Computed values

r²SCAN ΔSCF on r²SCAN+rVV10 geometries predicts that a C atom (in C5HF6O2, which has no bond to the surface; bonded to H and 2 C) of reacted hexafluoroacetylacetone (enol) (split into C5HF6O2 (with no bond to the surface) and H (on O)) on hydroxylated α-Al2O3(0001), with 15.3 bridging OH per nm² (coverage 0.73 per nm²) (remark: not checked against measurements; other products may be lower) has a C 1s core-level shift relative to C bonded to H and 2 C in gas-phase Hhfac of -2.83 eV, an initial-state part of the C 1s shift (relative to C bonded to H and 2 C in gaseous Hhfac) of -1.87 eV and a final-state (screening) part of the C 1s shift (relative to C bonded to H and 2 C in gaseous Hhfac) of -0.96 eV.

PBEsol ΔSCF on r²SCAN+rVV10 geometries gives a C atom (bonded to 3 H and Si; one of 3 alike) of intact adsorbed SiMe3(NMe2) on fluorine-terminated (101) surface of α-cristobalite SiO2 with 4.9 F atoms/nm² (adsorbed at a surface density of 0.61 × 10¹⁴ per cm²) (remark: not checked against measurements) a C 1s core-electron binding energy (CEBE) relative to that of C with 3 H and one Si as bonded neighbours in the free Me3SiNMe2 molecule of 0.73 eV.

PBEsol ΔSCF on r²SCAN+rVV10 geometries gives a C atom (in C10H10Co2O4; bonded to O and 2 Co, and to Ir of the surface) of reacted dicobalt hexacarbonyl tert-butylacetylene (split into C10H10Co2O4 (on Ir), CO (on Ir and O) and CO2 (with O from the slab, with no bond to the surface)) on Ir(111) slab with a p(2×2) array of O adatoms in threefold fcc positions (¼ monolayer) (adsorbed at a surface density of 0.98 × 10¹⁴ per cm²) (remark: not checked against measurements; other products may be lower) a core-level C 1s binding-energy shift (relative to C bonded to O and Co in gaseous CCTBA, after adding the adsorbate-free surface's work function) of -1.87 eV.

PBEsol ΔSCF on r²SCAN+rVV10 geometries predicts that a C atom (in C7H9; bonded to 2 H and 2 C) of the adsorbed product of the step Ru(EtCp)2 → Ru(EtCp)* + EtCp* on Ru(0001), with a quarter layer of O in hcp hollows (2×2) (coverage 0.99 per nm²) (remark: not checked against measurements; the product may have lower forms) has a core-level C 1s binding-energy shift (relative to C bonded to 2 H and 2 C in gaseous Ru(EtCp)2, after adding the adsorbate-free surface's work function) of -0.38 eV.

HSE06 ΔSCF on r²SCAN+rVV10 geometries gives a C atom (in C2H3O2; bonded to 2 O and C) of reacted acetic acid (split into C2H3O2 (on Hf) and H (on O)) on hydroxylated (-111) surface of monoclinic HfO2 (2.3 terminal OH/nm², 2.3 bridging OH/nm², 2.3 H2O/nm²) (adsorbed at a surface density of 0.76 × 10¹⁴ per cm²) (remark: not checked against measurements; other products may be lower; less sure, as electrons probably drifted into a level that the hole pulls down) a BE(C 1s) − BE(C 1s, C bonded to 2 O and C in AcOH gas) of -1.67 eV.

HSE06 ΔSCF on r²SCAN+rVV10 geometries predicts that a C atom (in CH3AlCl; bonded to 3 H and Al) of reacted AlMe2Cl (split into CH3AlCl (on Al and N) and CH3 (on Al)) on pristine AlN (10-10) facet (adsorbed at a surface density of 1.08 × 10¹⁴ per cm²) (remark: not checked against measurements; other products may be lower) has a C 1s BE shift from the vapor-phase Me2AlCl value for C with bonds to 3 H and Al of -1.57 eV.

PBEsol ΔSCF on r²SCAN+rVV10 geometries gives a C atom (bonded to 3 H and Al; C-Al 1.97 Å) of intact adsorbed AlMe2Cl on am-InGaZnO4 with a surface OH concentration of 6.9 per nm² (adsorbed at a surface density of 0.86 × 10¹⁴ per cm²) (remark: not checked against measurements; one small patch, and a learned potential made the glass; the surface is metastable, as it has a lower form; a bond of the surface opens) a C 1s BE shift from the vapor-phase Me2AlCl value for C with bonds to 3 H and Al of -1.65 eV.

r²SCAN ΔSCF on r²SCAN+rVV10 geometries gives a C atom (in C2H5; bonded to 2 H and C, and to 2 Rh of the surface) of reacted ZnEt2 (split into C2H5Zn (on Rh) and C2H5 (on Rh)) on clean Rh(111) surface (adsorbed at a surface density of 1.01 × 10¹⁴ per cm²) (remark: not checked against measurements; other products may be lower) a core-level C 1s binding-energy shift (relative to C bonded to 2 H, C and Zn in gaseous ZnEt2, after adding the adsorbate-free surface's work function) of -0.46 eV, an initial-state part of the C 1s shift (relative to C bonded to 2 H, C and Zn in gaseous ZnEt2, after adding the adsorbate-free surface's work function) of 2.61 eV and a final-state (screening) part of the C 1s shift (relative to C bonded to 2 H, C and Zn in gaseous ZnEt2, after adding the adsorbate-free surface's work function) of -3.07 eV.